Calculated properties

Within r2SCAN+rVV10, the 3-cation-layer unsupported (100) slab of polar Pmn2_1 HfO₂ (indexed with a = 3.4 Å, b = 5.1 Å, c = 3.8 Å, no adsorbates) (remark: not checked against measurements; it may have no barrier to the lower form; only metastable) is found to have a mean cation–anion bond length in cation layer 1 (numbered from the surface, average of the two faces) of 2.048 Å and a mean cation–anion bond length in cation layer 2 (numbered from the surface, average of the two faces) of 2.106 Å.